Computed values

V3PdC (space group Pm-3m) was studied in r²SCAN, where its net spin moment equals 0.0 Bohr magnetons per atom.
Within r2SCAN+U+rVV10, FeScO₃ (space group R3m) is found to have a mean atomic volume of 11 Å^3/atom.
Within r2SCAN+rVV10, K₄Li₂HgS₄ (space group I4/mmm) is found to have a formation energy of -1.2 eV/atom.
Cs₂RbCoF₆ (space group Fm3̄m) was studied in r²SCAN, where its crystal density equals 4.72 g/cm^3, its E_hull (compound itself excluded from the hull) equals -29 meV per atom and its cohesive energy Ec equals 3.98 eV/atom.
Within r2SCAN+rVV10, RbPt₂RhS₆ (space group P3̄1m) is found to have a net spin moment of 0.0 Bohr magnetons per atom.
Ir₂MnAl (space group Pm3̄m) was studied in r²SCAN, where its energy of the FM state above the lowest magnetic order (collinear or noncollinear) equals 59 meV per magnetic atom.
Within r²SCAN, Ti2N2IBr (space group Pmmn) is found to have a crystal density of 4.50 g/cm^3, an E_hull (compound itself excluded from the hull) of 6 meV per atom and a N(EF) of 0.056 per eV per atom.
BaCoN (space group Pnma) was studied in r²SCAN, where its mean atomic volume equals 20 Å^3/atom.
CdCr2Te4 (space group R-3m) was studied in r2SCAN+rVV10, where its mean atomic volume equals 26 Å^3/atom.
Within r²SCAN, K₃NaO₂ (space group P4₂/mcm) is found to have a crystal density of 2.44 g/cm^3, an E_hull (compound itself excluded from the hull) of 44 meV per atom and a cohesive energy Ec of 2.72 eV/atom.
Within HSEsol, Cs₂AgBiBr₆ (space group C2) is found to have a net spin moment of 0.0 Bohr magnetons per atom.
ThTe₂ (space group P3̄m1) (compare: structure) was studied in RPBE against the same structure, where its RPBE energy above the lower-energy polymorph in the attempt's report equals -72 meV per atom.